Calculated properties

Formula & System & Theory & Remark & Gibbs free energy rise ΔG (25 °C, between the two barrier-defining points of ωB97M-V) [kJ mol⁻¹] \\
\hline
the aqueous cleavage of the Si-Ge bond of SiH-Ge at a corner of a ten-atom cage cut from silicon and capped with H, as on a (111) face, with Si elsewhere (a cluster model of SiGe) by OH⁻ & 3 further explicit waters, etchant at 1 mol/L, direct path with no adduct & B3LYP-D4/C-PCM & this method missed its lab check; ωB97M-V's barriers for Ge and SiGe are far above those from measured etch rates & 65.9 \\